Simulation summary

Calculations on amorphous Hf50Lu39Si11 oxynitride with 13% N with r2SCAN+rVV10 (remark: a learned potential made the glass) yield a Cahill minimum lattice thermal conductivity at 300 K of 0.88 W m-1 K-1, a Cahill-Pohl lower limit to the thermal conductivity at high T of 0.97 W m-1 K-1, a longitudinal sound velocity of 4.65 km s⁻¹ and a shear wave speed of 2.46 km s⁻¹. Calculations on a-Hf-Si-O-N (cation ratio Hf:Si = 68:32, N/(N+O) = 0.22) with r2SCAN+rVV10 (remark: a learned potential made the glass) yield a Cahill minimum lattice thermal conductivity at 300 K of 0.93 W m-1 K-1, a Cahill-Pohl lower limit to the thermal conductivity at high T of 1.0 W m-1 K-1, a longitudinal sound velocity of 4.90 km s⁻¹ and a shear wave speed of 2.59 km s⁻¹. Calculations on a-Sn0.63Ga0.27W0.1Ox with r2SCAN+rVV10 (remark: a learned potential made the glass) yield a Cahill minimum lattice thermal conductivity at 300 K of 0.95 W m-1 K-1, a Cahill-Pohl lower limit to the thermal conductivity at high T of 1.1 W m-1 K-1, a longitudinal sound velocity of 5.00 km s⁻¹ and a shear wave speed of 2.68 km s⁻¹. Calculations on a-Si0.605N0.395:H (14 at.% H, mass density 2.393 g cm⁻³) with r2SCAN+rVV10 (remark: a learned potential made the glass) yield a Cahill minimum lattice thermal conductivity at 300 K of 1.3 W m-1 K-1, a Cahill-Pohl lower limit to the thermal conductivity at high T of 1.7 W m-1 K-1, a longitudinal sound velocity of 8.15 km s⁻¹ and a shear wave speed of 4.81 km s⁻¹. With r2SCAN+rVV10, we obtain for a-In–Ge–Se (6 at.% In, 46 at.% Ge and 48 at.% Se) (remark: a learned potential made the glass; its conductivities tend to be high) a Cahill minimum lattice thermal conductivity at 300 K of 0.39 W m-1 K-1, a Cahill-Pohl lower limit to the thermal conductivity at high T of 0.40 W m-1 K-1, a longitudinal sound velocity of 3.00 km s⁻¹ and a shear wave speed of 1.65 km s⁻¹. Calculations on a-Ge–Si–Te–Se (11 at.% Ge, 5 at.% Si, 68 at.% Te and 16 at.% Se) with r2SCAN+rVV10 (remark: a learned potential made the glass; its conductivities tend to be high) yield a Cahill minimum lattice thermal conductivity at 300 K of 0.23 W m-1 K-1, a Cahill-Pohl lower limit to the thermal conductivity at high T of 0.23 W m-1 K-1, a longitudinal sound velocity of 2.14 km s⁻¹ and a shear wave speed of 1.16 km s⁻¹. With r2SCAN+rVV10, we obtain for a-Zr0.67Ti0.25Ta0.08Ox (remark: a learned potential made the glass) a Cahill minimum lattice thermal conductivity at 300 K of 1.1 W m-1 K-1, a Cahill-Pohl lower limit to the thermal conductivity at high T of 1.3 W m-1 K-1, a longitudinal sound velocity of 5.95 km s⁻¹ and a shear wave speed of 3.04 km s⁻¹. Calculations on a-Ge–Te–Se (30 at.% Ge, 28 at.% Te and 42 at.% Se) with r2SCAN+rVV10 (remark: a learned potential made the glass; its conductivities tend to be high) yield a Cahill minimum lattice thermal conductivity at 300 K of 0.25 W m-1 K-1, a Cahill-Pohl lower limit to the thermal conductivity at high T of 0.25 W m-1 K-1, a longitudinal sound velocity of 2.19 km s⁻¹ and a shear wave speed of 1.20 km s⁻¹.